Computed values

At the LAK on r2SCAN geometries level, an O atom (bonded to 4 In; 3.25 Å from the defect) at an O vacancy holding one H (charge -1; as H on metal; the missing O was bonded to 4 In; nearest metals In at 1.7 Å, In at 1.9 Å, In at 2.2 Å, In at 3.1 Å and In at 3.7 Å) in amorphous In-Ga-Zn oxide (In:Ga:Zn = 10:1:1) (remark: such values missed their lab check; a learned potential made the glass; it may ionize in a larger cell; metals trap two of the electrons, and in HSE06 such forms are almost never as stable as charge +1) shows a ¹⁷O C_Q of -1.75 MHz. According to LAK ΔSCF on r2SCAN geometries, an O atom (neighbours Ga at 1.88 Å (which has 4 O), Ga at 1.89 Å (4 O), Ga at 2.01 Å (4 O); 2.16 Å from the defect) at an O vacancy holding one H (charge +1; as H on metal; the missing O was bonded to 2 In and 2 Ga; nearest metals Ga at 1.8 Å, In at 2.1 Å, Ga at 2.3 Å, In at 2.5 Å and In at 3.6 Å) in amorphous InGaZnO4 (cooled at 270 K/ps) (remark: not checked against measurements; a learned potential made the glass; without the cell's charged background, about 0.2 eV higher per unit of positive charge) has an O 1s binding energy relative to the average for oxygen in the defect-free film of 0.74 eV. At the PBEsol ΔSCF on r2SCAN+rVV10 geometries level, an O atom (bonded to 3 Ru of the surface) of reacted N2O (split into N2 (on Ru) and O (on Ru)) on Ru(0001) with a quarter monolayer of atomic oxygen adsorbed at hcp hollows in a (2×2) arrangement (areal coverage of 0.99 per square nanometer) (remark: not checked against measurements; other products may be lower) shows a BE(O 1s) + Φ(adsorbate-free surface) − BE(O 1s, O bonded to N in N2O gas) of -6.22 eV. According to transition-state theory on rev-vdW-DF2//r2SCAN+rVV10, the reaction HfCl4 → HfCl4* (between the inhibitors) at a full inhibitor layer of aniline (bound by aniline + OH* → C6H6N* + H2O; 3.6 per nm²) on wurtzite-type CoO(0001) surface with a bridging OH coverage of 5.7 nm⁻² (model of the native oxide of Co) (A = 1.40 nm², P = 10 Pa) (remark: not checked against measurements; a lower path may exist; from a constrained structure, not a true saddle; the top may be a constrained point on the way into the layer; this method nearly closes the oxide's gap; with estimated vibrations) has a log10(k/s⁻¹) from the adsorbed state at 250 °C of -4.5. At the hybrid DFT (HSE06) level, the tungsten interstitial (W_{i}) in monoclinic HfO2 [P21/c] (charge -1, spin 1/2, about C1 symmetry, nucleus: O with 4 Hf at 2.15 to 2.30 Å and 1 W at 2.28 Å, 2.28 Å from the atom with the most spin) shows a net p-electron spin within the atom's projector augmented-wave sphere of 0.003 electrons. According to r2SCAN+rVV10, the reaction As (adatom) + Ge (top layer) → As (top layer) + Ge (adatom) (an adatom's exchange into the top layer) on clean (001) surface of germanium with 2×1 periodicity (2.56 nm² supercell) (remark: not checked against measurements) has a reaction energy ΔE of -0.03 eV and a reaction energy into the product at the optimal site identified of -0.23 eV. According to r2SCAN+rVV10, the reaction O-H* + Mo(NtBu)2(NMe2)2 → O-Mo(NtBu)2(NMe2)* + HNMe2 (Mo(NtBu)2(NMe2)2 = bis(tert-butylimido)bis(dimethylamido)molybdenum) at a full inhibitor layer of butylphosphonic acid (bound by BuPO3H2 + OH* → PC4H10O3* + H2O; 3.4 per nm²), less one molecule per cell, on OH-terminated amorphous SiO2 (4.1 OH nm⁻²) (surface cell area 1.45 nm²) (remark: not checked against measurements; one patch of a glass that a learned potential made; the slab has a lower form) has a final-state energy with products adsorbed, relative to reactants at infinite separation of -0.29 eV and an overall reaction energy, separated reactants to separated products of 0.92 eV. According to transition-state theory on r2SCAN+rVV10 (no better than guessing on published processes), the initial uptake of tetrakis(dimethylamido)hafnium after the inhibitor 1,2,4-triazole (100 Pa; a layer with a one-molecule gap in each cell wherever it stays) on bare Ru(0001) versus amorphous HfO2 with 6.7 OH per nm² (precursor at 10 Pa) (remark: this method missed its lab check on sticking probabilities; first steps on ideal surfaces, not a film's selectivity; one patch of a glass that a learned potential made; the limits are for a further step that takes 1 s or no time; this approach missed its lab check on selectivity; uptake on Ru(0001) is rough) has a lower estimate of log10 of the relative uptake rate, Ru(0001) vs. HfO2, at T = 150 °C of 0.0 and an upper limit of log10 of the uptake rate on Ru(0001) over that on HfO2 at 150 °C of 3.2. According to optB88-vdW//rev-vdW-DF2, the MoSi2(10-11) surface reaction MoOCl* → MoCl* + O* (hexagonal crystal structure, Si-terminated slab) (remark: this method puts whole depositions too far uphill) has a reaction energy with each species adsorbed separately of 0.04 eV. According to ωB97M-V/SMD//B3LYP-D4, Ge–Ge scission by F⁻ in aqueous media (germanium modeled as the Ge(GeH3)F2–GeH3 cluster) (extra explicit waters: 3, etchant: 1 M, mechanism: associative) (remark: this method missed its lab check; the change with temperature is unreliable; B3LYP-D4 and ωB97M-V disagree, so the saddle may be misplaced; ωB97M-V's barriers for Ge and SiGe are far above those from measured etch rates) has a Gibbs free energy barrier at 80 °C (largest rise from the reactants or any preceding minimum) of 135.8 kJ mol⁻¹ and a log₁₀(k_TST/s⁻¹) per bond (80 °C, [etchant] = 1 M) of -7.2. According to DFT (r2SCAN), B on Si's site next to In on Si's site in diamond cubic Si [Fd-3m] (net spin 1 μB at charge -1 and 0 μB at charge -2) (remark: the pair isn't bound at some charges; this method missed its lab check) has a transition level ε(1-/2-) measured from the VBM of 0.46 eV and a transition level ε(1-/2-) measured down from the CBM of 0.31 eV. At the DFT (LDA) level, wurtzite Al0.83Sc0.17N containing 16.7 at.% lanthanum relative to total cations (cell and ions relaxed to zero stress, single Al32Sc8La8N48 SQS cell) (remark: the same calculation in r2SCAN+rVV10 missed its lab check) shows a high-frequency dielectric constant perpendicular to the c axis of 6.08 and an ε_∞ parallel to c of 6.15. At the DFT (r2SCAN) level, hexagonal GaN (P63mc) with Mg substituting for 2.78% of the Ga atoms (1.2×10²¹ cm⁻³) (periodically repeated neutral dopants, lattice constants fixed at the undoped r2SCAN values) (remark: the same calculation in HSE06 missed its lab check) shows a relative change in the optical effective mass due to spin-orbit coupling for the undoped host at the same hole density in the rigid-band approximation of 0.0 %. According to DFT (r2SCAN), a Zn atom (neighbours O at 1.89, 1.92, 2.03 and 2.13 Å; H at 1.80 Å; nearest metal Zn at 2.94 Å; 1.8 Å from the defect) at interstitial H (charge 0; as H on metal; nearest metals Zn at 1.8 Å, In at 2.0 Å, Zn at 3.1 Å, In at 3.1 Å and Zn at 3.1 Å) in amorphous In-Ga-Zn oxide (In:Ga:Zn = 4:2:3) (remark: a learned potential made the glass; the structure isn't a minimum in HSE06; the isotropic part lacks core polarization; this form is never the stable one in HSE06) has an a_iso(⁶⁷Zn) of -55.4 MHz, a ⁶⁷Zn hyperfine tensor eigenvalue closest to zero of -42.9 MHz, an intermediate-magnitude principal value of the ⁶⁷Zn hyperfine tensor of -48.1 MHz and a largest-magnitude ⁶⁷Zn A-tensor principal component of -75.2 MHz. At the HSE06-D3(BJ)//r2SCAN+rVV10 level, the reaction Zr(C2H5)* + F* + Zn(C2H5)2(g) → Zr(C2H5)2* + ZnF(C2H5)(g) at a top Zr atom (originally bonded to 6 F) on β-ZrF4(100) (1.54 nm² cell) (remark: not checked against measurements) shows an energy of reaction for ligand uptake of 1.46 eV. At the ωB97M-V/C-PCM//B3LYP-D4 level, HCl attack on a GeCl3-OGeH3 cluster representing GeO2 with Ge–O bond rupture in aqueous medium (with 3 extra water molecules treated explicitly, 1 mol L⁻¹ preassembled etchant, via an associative pathway) (remark: this method missed its lab check; the change with temperature is unreliable) shows a log10 of the per-bond transition state theory rate in s⁻¹ at 80 °C with 1 M preformed etchant complex of 4.4. At the DFT (r2SCAN) level, a vacant N site near the interface of Si3N4 on both polar faces of GaN (depth 5.3 Å in a-Si3N4 from interface 2 with the N face (000-1) of GaN, site with 3 Si neighbours) (remark: one site in one model; the glass itself may hold the carrier; includes a wider rearrangement of the stack; the defect moves or rebonds away from this site; the same calculation in HSE06 missed its lab check) shows a (+1/0) charge transition level above the VBM of GaN of 1.61 eV. At the scalar-relativistic r2SCAN level, the Zn–Ir pair (neutral atoms, isolated) (different orbitals for different spins, lowest state found) shows a net number of unpaired spins at a separation of 0.8 Å of 1, a net number of unpaired spins at a separation of 0.9 Å of 1, a net number of unpaired spins at a separation of 1 Å of 1, a net number of unpaired spins at a separation of 1.1 Å of 1, a net number of unpaired spins at a separation of 1.2 Å of 1 and a net number of unpaired spins at a separation of 1.3 Å of 1. According to DFT-PBEsol, a 3-atom Sb cluster on bare cubic TaN(100), distorted (unreacted with the surface) (remark: the same calculation in r2SCAN+rVV10 missed its lab check; a soft, vacancy-free slab, unlike the real crystal) has an energy of the heaped or upright form less the flat-lying form of 1.44 eV. According to ωB97M-V with measured sublimation enthalpies and rev-vdW-DF2's formation energy of the solid, the reaction Ni(PF3)4(g) + 1/2 [AlI3]2(g) + 3/2 H2(g) → NiAl(s) + 4 PF3(g) + 3 HI(g) (remark: this method missed its lab check) has a ΔH_rxn(298 K) of 3.04 eV. At the LAK on r2SCAN geometries level, InAs (F-43m) with S on 3.7% of the As sites (6.6×10²⁰ cm⁻³) (periodic array of neutral dopants, at the undoped r2SCAN+rVV10 lattice, no spin-orbit coupling) (remark: not checked against measurements) shows a rigid-band Fermi level above the CBM of the pristine host at the same electron density of 1.214 eV and a g(E_F) of the undoped host in the rigid-band model at equal electron concentration of 3.6e+21 per eV per cm³. At the rev-vdW-DF2//r2SCAN+rVV10 level, the etch step *AlBr2 + *Br → AlBr3(g) (the Al is an adatom, and takes Br from the terrace) on Al(111) with 0.9×10¹⁴ Br/cm² on its terrace (1.10 nm² supercell) (remark: not checked against measurements) shows an energy barrier from the start of the reaction path of 0.04 eV, a reverse barrier from the adsorbed products of 0.28 eV and an overall barrier height with desorption, max(E_j − E_i) for state j after state i of 1.44 eV. According to RPBE, Ta at the coincidence interface of Cu(111) with Si-terminated 3C-SiC(111) (one solute atom per 0.72 nm², matched at 13:9 surface cells, rotated by 13.9°, SiC strained by -1.4% and -1.4%) (remark: not checked against measurements; an idealized interface, with no sites tried inside the SiC) has a solute binding energy at the most stable site relative to a substitutional site in bulk Cu, negative if bound of -0.99 eV. According to rev-vdW-DF2, surface-bound Ir(C2H4)2(acac) on Ir(211) (acac: acetylacetonate) (remark: this method missed its lab check) has an adsorption energy E_ads (negative = bound) of -3.20 eV and a formation energy (reference phases: Ir(s), CH4(g), H2O(g), H2(g)) of 7.32 eV.